Simulation summary

We ran r2SCAN+rVV10 on RhPSe (P2_13, #198) and found that its volume per atom is 16.3 Å³ per atom.

We ran DFT (r2SCAN) on Cr3Mn8Si8 (Pnma, #62) and found that its maximum on-site magnetic moment is 3.09 μB, its volume magnetization μ_0M is 0.00 T, its abs(P(E_F)) is 0.00 % and its energetic preference for ferromagnetism over the lowest-lying alternative ordering is -11 meV per magnetic atom.

We ran r2SCAN+rVV10 on Ba8AuBi5 (I-4) and found that its volume per atom is 41.9 Å³ per atom.

When BeB2C2 (Pmmn, #59) is calculated with DFT (r2SCAN), the volume per atom is 7.8 Å³ per atom.

When neodymium metaphosphate (C222_1, #20) is calculated with r2SCAN+rVV10, the mass per unit volume is 3.66 g cm⁻³ and the decomposition energy (negative if stable) is -5 meV atom⁻¹.

We ran r2SCAN+rVV10 on MnHfI6 (P-31c, #163) and found that its shear modulus G is 10 GPa and its modulus of elasticity is 24 GPa.

We ran AMSET, without screening, in r2SCAN+U with spin-orbit coupling on Li2NiO3 (C2/m, #12) (temperature: 600, carriers: holes, doping: 19) and found that its p-type carrier mobility at 600 K computed with AMSET is 1 cm²/Vs, its Seebeck coefficient calculated with AMSET at 600 K and a hole concentration of 10¹⁹ cm⁻³ is 546 uV/K and its maximum p-type power factor at 600 K from AMSET is 3.5 μW/(cm K²).

When Zn2WO4(SeO3) (P21) is calculated with hybrid DFT (HSE06), the volume per atom is 14.6 Å³ per atom.

When Ca3ZnSi2 (Pnma) is calculated with DFT (r2SCAN), the mass per unit volume is 2.69 g cm⁻³, the decomposition energy (negative if stable) is 46 meV atom⁻¹, the E_coh is 3.34 eV atom⁻¹ and the DOS at the Fermi level is 0.33 per eV per atom.

We ran r2SCAN+rVV10 on perovskite lanthanum titanium trioxide (Pnma, #62) and found that its shear modulus G is 73 GPa and its modulus of elasticity is 191 GPa.

We ran DFT (r2SCAN) on Ca5MnO6 (C2/m, #12) and found that its bulk modulus is 123 GPa.

When dysprosium orthochromite (Pnma, #62) (temperature: 300, grain: 50) is calculated with r2SCAN+U, the 4-phonon to total scattering rate ratio τ_4ph⁻¹/τ_tot⁻¹ for heat-carrying modes (phonon BTE, r2SCAN+U, 300 K) is 6.7 %, the MFP above which phonons contribute half of κ_L at 300 K from the Boltzmann transport equation with r²SCAN+U is 93.7 nm and the κ_L/κ_L,bulk for 50 nm grains at 300 K (r2SCAN+U) is 42.7 %.

We ran DFT (PBEsol) on Ni7Zn2Ga3 (Fmmm) and found that its electrical resistivity of a square nanowire 8 nm wide at 300 K is 13.5 μΩ·cm.

When Ba2Nb2TeO10 (Pbca, #61) is calculated with r2SCANh, the total magnetic moment per atom is 0.00 μB per atom.

We ran DFT (r2SCAN) on BaHgO2 (R-3m, #166) and found that its total magnetic moment per atom is 0.00 μB per atom.

We ran r2SCAN+rVV10 on PbZrO4 (I41/a) and found that its shear modulus G is 45 GPa and its modulus of elasticity is 125 GPa.